First-principles data

## wurtzite AlN (space group P6₃mc), boron atom occupying a nitrogen lattice site, net charge -2 e
hybrid DFT (HSE06) results
boron–aluminum distance for the 3 closest aluminum neighbors: 1.91 Å
B–Al stretching force constant for the 3 nearest Al neighbors: 15.4 eV/Å²
distance between B and its 4th closest Al neighbour: 1.97 Å
k_stretch(B–Al) for the 4th nearest Al: 11.6 eV/Å²